With DFT (r2SCAN), we obtain for La2NiSi3 [Fmmm] a mean imaginary part of the interband dielectric function from 800 to 2500 nm of 20.

With DFT (r2SCAN), we obtain for Zr3N2S [P63/mmc] a mean imaginary part of the interband dielectric function from 800 to 2500 nm of 57.